Calculated properties

MgLaNi2Si2 (space group P-3m1, trigonal), point defect v_Si[0], 24-atom cell
functional: HISS
electronic density of states near the Fermi level (within about 0.4 eV): 0.420 states/eV per atom

hexagonal GaTe (space group P63/mmc, hexagonal), point defect In_Ga, 1 in 16
functional: r2SCAN+D3(BJ)
electronic density of states near the Fermi level (within about 0.4 eV): 0.020 states/eV per atom

Y2Fe2CSn2 (010) (space group C2/m, monoclinic), 8.1 Å film
functional: DFT-PBEsol
magnetization M: 0.26 μB per atom

MnFe6Ge6 (10-11) (space group P6/mmm, hexagonal), 11.3 Å film
functional: DFT-r2SCAN
magnetization M: 1.40 μB per atom

Co2Pd2Ni5 (100) (space group C2/m, monoclinic), 15.4 Å film
functional: DFT-HSE06
remark: doubtful: it includes the strain energy of another functional's geometry
surface energy γ: 1.60 J m⁻²

LiVSi2O6 clinopyroxene (space group C2/c, monoclinic)
functional: rVV10
magnetization M: 0.20 μB per atom

Li2ZrF6 (space group P-31m), (11-20) surface, 10.0 Å film
functional: DFT-r2SCAN
EA: 2.17 eV

VCo2Ni3 (space group Cm, monoclinic)
functional: DFT-r2SCAN
remark: doubtful
electronic density of states near the Fermi level (within about 0.4 eV): 0.888 states/eV per atom
spin polarization near the Fermi level: -48.03 %
maximum local spin moment: 1.748 μ_B
enthalpy of mixing ΔH_mix from the C2/m end members VNi5 and VCo5: 14.59 meV per atom

TiMnIrGe (space group F-43m, cubic), point defect v_Ir[0], 32-atom cell
functional: DFT-r2SCAN
remark: doubtful
total spin magnetic moment of the cell: 3 μ_B
maximum local spin moment: 3.710 μ_B

Sc2Rh3Ga (10-10) (space group P-3m1, trigonal), 3.8 Å film
functional: PET-OMat-S (machine-learned potential)
surface energy γ: 1.73 J m⁻²

Ca2Cu3Ga (10-10) (space group P63/mmc, hexagonal), 4.6 Å film
functional: HISS
electron work function: 2.67 eV

Mn8Si (space group I4/mmm)
functional: SevenNet-l3i5 (machine-learned potential)
volume: 11.0 Å³/atom